First-principles data

Q: What does DFT (r2SCAN) give for ScCuSe₂ (C2/m, #12)?
A: The net magnetic moment μ is 0.00 Bohr magnetons per atom.

Q: What does DFT (r2SCAN) give for defect chalcopyrite CdAl2Se4 (I-4)?
A: The net magnetic moment μ is 0.00 Bohr magnetons per atom.

Q: What does DFT (r2SCAN) give for In₂Ni (Cmcm, #63)?
A: The net magnetic moment μ is 0.00 Bohr magnetons per atom.

Q: What does DFT (r2SCAN) give for Rh6SiAsP (Imm2)?
A: The net magnetic moment μ is 0.00 Bohr magnetons per atom.

Q: What does r2SCAN+rVV10 give for CdI2-type VI₂ (P3̄m1, #164)?
A: The net magnetic moment μ is 0.00 Bohr magnetons per atom.

Q: What does r2SCAN+rVV10 give for Sn₂CsBr₄Cl (I4/mcm, #140)?
A: The net magnetic moment μ is 0.00 Bohr magnetons per atom.

Q: What does DFT (r2SCAN) give for Al₅NiTi (P4/mmm, #123)?
A: The net magnetic moment μ is 0.00 Bohr magnetons per atom.

Q: What does DFT (r2SCAN) give for Co₂HfSc (Fm3̄m, #225)?
A: The net magnetic moment μ is 0.28 Bohr magnetons per atom.

Task: estimate the DFT (r2SCAN) result for ThTc2Si2 (I4/mmm).
Answer: net magnetic moment μ 0.00 Bohr magnetons per atom

Task: estimate the DFT (PBEsol) result for PdPtZn2 (P4/mmm).
Answer: net magnetic moment μ 0.00 Bohr magnetons per atom

Q: What does r2SCAN+rVV10 give for BePb₆I₁₄ (R3, #146)?
A: The net magnetic moment μ is 0.00 Bohr magnetons per atom.

Task: estimate the DFT (r2SCAN) result for YNi4In (F-43m).
Answer: net magnetic moment μ 0.00 Bohr magnetons per atom